DFT results

## bare Ir(111) surface, reacted SiMe3(NHSiMe3) (split into C4H13NSi2 (on Ir) and 2 × CH3 (on Ir)), surface coverage 0.98 nm⁻²
r2SCAN on r2SCAN+rVV10 geometries results
remark: other products may be lower
work function with the adsorbate present: 3.91 eV

## 2H-MoSe2 (space group P63/mmc), interstitial Al
r2SCAN+rVV10 with HSE06 band edges results
remark: a lower state may be missing
(2+/1+) CTL above the VBM: 0.40 eV
(2+/1+) CTL below the CBM: 0.99 eV

## t-phase ZrO2 (space group P42/nmc) with 3.12 cation% Ga and 3.12 cation% Ta, 0 GPa, Zr30GaTaO64 quasirandom supercell, single configuration
LDA results
remark: the same calculation in r2SCAN+rVV10 missed its lab check; linear only in small fields
average low-frequency dielectric constant at constant strain: 45.6
smallest principal static relative permittivity, strain-clamped: 20.9
intermediate principal component of the static permittivity tensor (clamped): 51.9
largest principal static dielectric constant at fixed strain: 64.1

## reaction VO2Cl(g) + e⁻ → VOCl(g) + O⁻(g)
ωB97M-V//ωB97X-D3(BJ) results
remark: not checked against measurements; unsure, as CCSD(T) disagrees
0 K thermochemical threshold energy: 3.47 eV